Computed values

In-Ga-Zn oxide (amorphous, 5:1:6 metal atomic ratio), O atom (neighbours Ga at 1.89 Å (which has 4 O), In at 2.16 Å (4 O), In at 2.30 Å (5 O), In at 2.39 Å (5 O); 2.77 Å from the defect) at interstitial H (charge -1; as H on metal; nearest metals Zn at 1.6 Å, In at 2.0 Å, In at 3.3 Å, In at 3.3 Å and Zn at 3.4 Å) by LAK on r2SCAN geometries (remark: such values missed their lab check; a learned potential made the glass; usually not the lowest form at this charge) -> ¹⁷O NMR quadrupolar coupling parameter C_Q -3.54 MHz, electric field gradient asymmetry parameter 0.77
pristine (110) facet of rutile-type TiO2, C atom (in C5H7O2; bonded to H and 2 C) of reacted acetylacetone (enol) (split into C5H7O2 (on Ti) and H (on O)), coverage = 0.87/nm2 by r2SCAN ΔSCF on r2SCAN+rVV10 geometries (remark: not checked against measurements; other products may be lower) -> C 1s binding energy shift relative to C bonded to H and 2 C in gas-phase acetylacetone -0.07 eV, initial-state part of the C 1s shift (relative to C bonded to H and 2 C in gaseous Hacac) 1.49 eV, final-state (screening) part of the C 1s shift (relative to C bonded to H and 2 C in gaseous Hacac) -1.56 eV
In-Ga-Zn oxide (amorphous, 1:1:2 metal atomic ratio), O atom (bonded to 2 In and 2 Zn; 3.34 Å from the defect) at an O vacancy (charge +2; the missing O was bonded to 1 In, 1 Ga and 1 Zn; nearest metals In at 2.2 Å, Ga at 2.3 Å, Zn at 2.4 Å, Zn at 3.2 Å and Zn at 3.3 Å) by LAK on r2SCAN geometries (remark: such values missed their lab check; a learned potential made the glass) -> ¹⁷O NMR quadrupolar coupling parameter C_Q 2.48 MHz
gaseous GeCl(NH2), name: amidochlorogermanium by binary-encounter-Bethe (BEB) theory on G0W0 levels//ωB97X-D3(BJ) (remark: not checked against measurements) -> ionization rate constant K_iz for Maxwellian electrons at T_e = 2 eV 3.2e-16 m³/s, ionization rate constant K_iz for Maxwellian electrons at T_e = 3 eV 2.6e-15 m³/s, ionization rate constant K_iz for Maxwellian electrons at T_e = 5 eV 1.6e-14 m³/s, ionization rate constant K_iz for Maxwellian electrons at T_e = 10 eV 7.8e-14 m³/s
non-crystalline Ta3N5, reaction Ta-N + H2 → Ta-H + H-N of one molecule with one Ta-N bond, for one 2.18 Å Ta–N linkage taken as typical, its target Ta having 6 bonds to N and its leaving N bridging 3 Ta at 92° and 95° to the linkage, with the molecule at the site before reaction by r2SCAN+rVV10 (remark: a learned potential made the glass) -> Ta–N distance for the scissile bond (attacked to departing atom) 2.20 angstrom, Ta–H distance (attacked atom to the molecule's attacking atom) 3.19 angstrom, H···H distance (attacking atom of the molecule to transferred atom) 0.76 angstrom, leaving N–transferred H separation 2.05 angstrom
RuO4 adsorbed on H-terminated Ge(100)-(2×1) with one H per dimer atom, adsorbed without dissociation, 0.78/nm² by rev-vdW-DF2//r2SCAN+rVV10 (remark: not checked against measurements; the gap nearly closes, so it's sensitive to the cell and method; at best metastable, as a reacted form is lower in r2SCAN+rVV10) -> adsorption energy (negative if bound) -0.48 eV
an O dangling bond (backed by one Si) with added H near the interface of SiO2 on Si(111) (model 2), 0.7 Å into the amorphous SiO2 from interface 2 by HISS (remark: one site in one model; a lower structure may be missing; the same calculation in HSE06 missed its lab check) -> passivation reaction energy referenced to molecular H2 (E_F at Si mid-gap, negative = exothermic) -2.27 eV
tetragonal rutile SnO2, N-Al pair (NO–AlSn), charge -1, spin 1/2, about C2v symmetry, nucleus: Sn with 5 O at 2.07 to 2.09 Å and 1 N at 2.11 Å, 2.11 Å from the atom with the most spin, mean of 2 alike by PBEsol on HSE06 geometries -> Voronoi spin population of the atom -0.005 electrons